DFT results

1. Ba4GeO (C2/c): r2SCAN calculated band gap 0.00 eV
2. Sm₂Ir₃Ga₉ intermetallic (Cmcm, orthorhombic), (010) slab: r2SCAN surface energy σ 1.38 J/m²